DFT results

Formula  Space group  Method  Remark  Enthalpy of mixing ΔH_mix from the Ibam end members SiO2 and GeO2 [meV atom⁻¹]
monoclinic SiGeO4  C2, no. 5  rigid-ion Morse (force field)  doubtful: the cell and its end members may not have kept one structure  14.67